Q: What does DFT-r2SCAN give for an O atom (bonded to 2 Ga and 1 Zn; 3.12 Å from the defect) at an O vacancy (charge 0; the missing O was bonded to 1 In and 2 Ga; nearest metals Ga at 1.6 Å, In at 1.7 Å, Ga at 2.5 Å, Zn at 3.0 Å and Ga at 3.5 Å) in InGaZnO4 in a low-density amorphous state at 5.53 g/cm³ (remark: such values missed their lab check; a learned potential made the glass)?
A: The NQCC C_Q for ¹⁷O is 5.00 MHz and the η (EFG) is 0.78.

Task: estimate the LAK on r²SCAN geometries result for an O atom (bonded to 3 Ga; 3.01 Å from the defect) at an O vacancy (charge +2; the missing O was bonded to 3 Ga; nearest metals Ga at 2.4 Å, Ga at 2.4 Å, Ga at 3.0 Å, Ga at 3.2 Å and Ga at 3.5 Å) in a-Ga2O3 (remark: such values missed their lab check; a learned potential made the glass; includes a lasting rearrangement of the glass).
Answer: NQCC C_Q for ¹⁷O 4.69 MHz

Q: What does LAK on r²SCAN geometries give for an O atom (bonded to 2 In and 1 Ga at 1.84 to 2.16 Å) in amorphous multicomponent oxide with In, Ga and Zn cations in a mole ratio of 1:3:2 (pristine structure from quench run 5) (remark: such values missed their lab check; a learned potential made the glass)?
A: The NQCC C_Q for ¹⁷O is 5.30 MHz.

Q: What does r²SCAN with semicore states give for an O atom (bonded to 4 In at 2.07 to 2.20 Å) in amorphous In-Ga-Zn oxide (In:Ga:Zn = 4:1:1) (defect-free, quenched sample 1) (remark: such values missed their lab check; a learned potential made the glass; the sign means little, as η is near 1)?
A: The NQCC C_Q for ¹⁷O is -0.99 MHz.

Task: estimate the LAK on r²SCAN geometries result for an O atom (bonded to 2 In and 1 Ga at 1.91 to 2.15 Å) in amorphous multicomponent oxide with In, Ga and Zn cations in a mole ratio of 2:1:1 (pristine structure from quench run 4) (remark: such values missed their lab check; a learned potential made the glass).
Answer: NQCC C_Q for ¹⁷O 5.41 MHz

Q: What does LAK on r²SCAN geometries give for an O atom (bonded to 2 In and 2 Zn at 1.93 to 2.25 Å) in amorphous In-Zn mixed oxide with a molar In-to-Zn ratio of 1:3 (pristine structure from quench run 1) (remark: such values missed their lab check; a learned potential made the glass; the sign means little, as η is near 1)?
A: The NQCC C_Q for ¹⁷O is -1.96 MHz.

Task: estimate the LAK on r²SCAN geometries result for an O atom (bonded to 3 In and 1 Zn; 3.50 Å from the defect) at interstitial H (charge -1; as a hydroxyl; nearest metals Zn at 2.5 Å, In at 2.6 Å, In at 2.7 Å, Zn at 2.8 Å and In at 2.8 Å) in amorphous In-Zn mixed oxide with a molar In-to-Zn ratio of 1:1 (remark: such values missed their lab check; a learned potential made the glass; it may ionize in a larger cell; metals trap two of the electrons, and in HSE06 such forms are almost never as stable as charge +1; includes a lasting rearrangement of the glass).
Answer: NQCC C_Q for ¹⁷O -3.01 MHz

Q: What does DFT-r2SCAN give for an O atom (bonded to 3 In; 3.95 Å from the defect) at interstitial H (charge +1; as a hydroxyl; nearest metals In at 2.6 Å, In at 2.7 Å, In at 2.8 Å, In at 2.9 Å and In at 3.1 Å) in a-In2O3 (remark: such values missed their lab check; a learned potential made the glass)?
A: The NQCC C_Q for ¹⁷O is 3.90 MHz and the η (EFG) is 0.66.